Simulation summary

Formula	System	Theory	Remark	ΔE_rxn for passivation (ref. molecular O2, EF at Si midgap, neg. = exothermic) [eV]	Passivation ΔE (exothermic negative) for reaction with H2O giving off H2, Fermi level at gap center of silicon [eV]
Si dangling bond (backed by two N and one O) with added O near the interface of Si2N2O on Si(001)	3.4 Å into the amorphous Si2N2O from interface 2	DFT-HSE06	one site in one model; the site was built around H, so may be tight; a lower structure may be missing; the passivant also bonds to other atoms; not checked against measurements	-2.93	-0.32